{"compound": "AgAu2Mn(100) surface", "space_group": "I-4m2, tetragonal", "system": "6.0 Å film", "method": "PBEsol", "remark": "doubtful", "spin polarization near EF [%]": -28.33}
{"compound": "PdAu4In", "system": "(100) film, about 9 Å thick (on the ordered crystal's own axes), with Ni for the outermost Au", "method": "PBEsol", "spin polarization near EF [%]": -8.06, "largest local spin magnetic moment μ_spin [μ_B]": 0.058}
{"compound": "NiAl2O4", "space_group": "I41/amd", "system": "B substituting for Ni, 1 in 4", "method": "r2SCAN", "spin polarization near EF [%]": -100, "total spin moment ms of the cell [μ_B]": 4.999, "largest local spin magnetic moment μ_spin [μ_B]": 1.522}
{"compound": "BaFe2Si2", "space_group": "I4/mmm", "system": "(101) surface, 3.8 Å film", "method": "r2SCAN", "remark": "doubtful", "spin polarization near EF [%]": 39.57}